DFT results

Task: estimate the hybrid DFT (HSE06) result for C substituting for O in β-PbO2 in P42/mnm (1 in 16) (remark: doubtful: it includes the strain energy of another functional's geometry).
Answer: substitution energy 6.87 eV